{"compound": "NH-terminated TiN(111) (1 ML of NH on the sites of the next N layer)", "system": "N atom (in C4H12NSi; bonded to 2 C and Si) of the adsorbed product of the step N-H* + SiH2(NEt2)2 → N-SiH2(NEt2)* + HNEt2, adsorbed at an areal density of 1.08/nm²", "method": "r2SCAN ΔSCF on r2SCAN+rVV10 geometries", "remark": "not checked against measurements; an idealized termination; the product may have lower forms", "initial-state part of the N 1s shift (relative to N bonded to 2 C and Si in gaseous SiH2(NEt2)2, after adding the adsorbate-free surface's work function) [eV]": -0.44}
{"compound": "ruthenium (0001) bearing a complete H adlayer in the fcc positions", "system": "N atom (in a molecule with no bond to the surface; bonded to 2 C and Si) of intact adsorbed trimethyl(pyrrolidino)silane, adsorbed at an areal density of 0.99/nm²", "method": "r2SCAN ΔSCF on r2SCAN+rVV10 geometries", "remark": "not checked against measurements", "initial-state part of the N 1s shift (relative to N bonded to 2 C and Si in gaseous SiMe3(NC4H8), after adding the adsorbate-free surface's work function) [eV]": 0.94}